Task: estimate the r2SCAN result for magnesium incorporated on the silicon sublattice adjacent to phosphorus incorporated on the silicon sublattice in beta-Si₃N₄ [P6₃/m] (charge -1, atom: N with 1 P at 1.57 Å, 1 Si at 1.70 Å and 1 Mg at 1.98 Å, 1.6 Å from the defect).
Answer: ground-state Bader charge of N -2.22 e and N Bader charge variation ΔQ with respect to the perfect lattice 0.09 e